First-principles data

Task: estimate the r2SCAN+rVV10 result for initially unpassivated tungsten (110) surface with chlorine adsorbed to an areal density of 10.6 atoms/nm² (surface unit cell of 0.85 nm²) (remark: from a provisional projection).
Answer: mean Cl-W ICOHP (added Cl bonded to 3 W) -2.42 eV and mean Cl-W bond order ICOBI (added Cl bonded to 3 W) 0.33